Q: What does r²SCAN ΔSCF on r²SCAN+rVV10 geometries give for a surface Mo atom (bonded to 2 O and 10 Mo, and to I of the adsorbate; 1.0 Å below the adsorbate-free surface's top heavy atom; one of 2 alike) beside reacted SiH2I2 (split into SiH2 (on O) and 2 × I (on Mo)) on Mo(110), with half a layer of O in threefold hollows (2×1) (coverage 0.89 per nm²) (remark: its lab check passed, but had no case like this; other products may be lower)?
A: The binding energy E_b of the molybdenum 3d5/2 level with respect to the Fermi energy after calibration to one experimental line is 228.24 eV, the Mo 3d5/2 binding energy shift relative to the substrate peak is 0.35 eV, the initial-state term of ΔE_B(Mo 3d5/2) relative to the substrate line is 0.51 eV and the final-state component of the Mo 3d5/2 CLS (referenced to the substrate line) is -0.16 eV.